First-principles data

We ran PBEsol on HSE06 geometries on the V_Ga-V_O complex in InGaZnO4 [P2/m, No. 10] (Ga and Zn ordered in rows, charge 0, spin 1/2, on the O site with 2 Ga and 2 Zn at a mean 1.99 Å, about C1 symmetry, nucleus: Zn with 4 O at 1.96 to 1.99 Å, 1.99 Å from the atom with the most spin) (remark: the isotropic part lacks core polarization) and found that its isotropic ⁶⁷Zn hyperfine coupling a is -14.5 MHz and its axial ⁶⁷Zn hyperfine coupling b (A∥ = a + 2b) is -2.64 MHz.

We ran PBEsol on HSE06 geometries on the N_O-V_Zn complex in zincite (ZnO) (charge +1, spin 1, about C1 symmetry, nucleus: Zn with 3 O at 1.92 to 1.95 Å and 1 N at 2.14 Å, 2.14 Å from the atom with the most spin) (remark: the isotropic part lacks core polarization) and found that its isotropic ⁶⁷Zn hyperfine coupling a is 23.7 MHz and its axial ⁶⁷Zn hyperfine coupling b (A∥ = a + 2b) is 3.55 MHz.